Formula, Symmetry, Case, Functional, Remark, Energy to exchange two nearby atoms [eV]
triclinic CaGd4O7, "P-1, No. 2", "Ca_Gd + Gd_Ca antisite pair, charge: 0", r²SCAN, -, 0.05
Ba4In2Te2S5, P4/mbm, "Ba and In on each other's sites, charge: 0", r2SCAN+rVV10, -, 3.66
B-V2O5, C2/c, "O and V on each other's sites, charge: 0", r²SCAN, "ends as another defect, in which an exchanged atom lies far from the site that it was given", 4.21
rhombohedral Fe3AlC, "R-3m, No. 166", "Al_Fe + Fe_Al antisite pair, charge: 0", r²SCAN, -, 1.61
orthorhombic YPdGe, "Imm2, No. 44", "Ge_Pd + Pd_Ge antisite pair, charge: 0", r²SCAN, -, 1.44
CrB-type ZrSi, -, "Si_Zr + Zr_Si antisite pair, charge: 0", r²SCAN, -, 5.67
cubic TiW3, "Fm-3m, No. 225", "Ti_W + W_Ti antisite pair, charge: 0", r²SCAN, -, -0.18
monoclinic Ba2BiTaO6, -, "Bi_Ta + Ta_Bi antisite pair, charge: 0", r²SCAN, -, 0.82
L12 NbRh3, -, "Nb_Rh + Rh_Nb antisite pair, charge: 0", r²SCAN, -, 2.89
rhombohedral B4C, "R-3m, No. 166", "B_C + C_B antisite pair, charge: 0", r²SCAN, -, -0.79
tetragonal Pd4S, "P-42_1c, No. 114", "Pd_S + S_Pd antisite pair, charge: 0", r²SCAN, -, 2.58
monoclinic Te2O5, "P2_1, No. 4", "O_Te + Te_O antisite pair, charge: 0", r²SCAN, "ends as another defect, in which an exchanged atom lies far from the site that it was given", 6.73
tetragonal SrNi2As2, "I4/mmm, No. 139", "As_Ni + Ni_As antisite pair, charge: 0", r²SCAN, -, 3.57
orthorhombic Sr4Fe4O11, "Cmmm, No. 65", "Fe_Sr + Sr_Fe antisite pair, charge: 0", r2SCAN+U, -, 3.94
Al2AsP, P-4m2, "Al and As on each other's sites, charge: 0", r²SCAN, -, 4.98
Ba3CrO6, Cmc21, "Ba and Cr on each other's sites, charge: 0", r²SCAN, "ends as another defect, in which an exchanged atom lies far from the site that it was given", 4.03
CuAu-ordered Ga0.5Al0.5N, "P-4m2, No. 115", "Al_Ga + Ga_Al antisite pair, charge: 0", r²SCAN, -, 0.00
rhombohedral Ca2PdGa, "R3m, No. 160", "Ga_Pd + Pd_Ga antisite pair, charge: 0", r2SCAN+rVV10, -, 0.37
orthorhombic Cu2Au6Al, "Fmmm, No. 69", "Al_Cu + Cu_Al antisite pair, charge: 0", r²SCAN, -, 0.07
cubic Pb3SnTe4, "Pm-3m, No. 221", "Pb_Sn + Sn_Pb antisite pair, charge: 0", r2SCAN+rVV10, -, -0.02
Fe2TiO5, C2/c, "Fe and Ti on each other's sites, charge: 0", r2SCAN+U, -, 0.13
monoclinic Gd3BiO3, "C2/m, No. 12", "Bi_Gd + Gd_Bi antisite pair, charge: 0", r²SCAN, -, 5.20
trigonal MgAl2Si2, "P-3m1, No. 164", "Al_Mg + Mg_Al antisite pair, charge: 0", r²SCAN, -, 1.14
cubic Li3NbO4, "I-43m, No. 217", "Li_Nb + Nb_Li antisite pair, charge: 0", r²SCAN, -, 2.24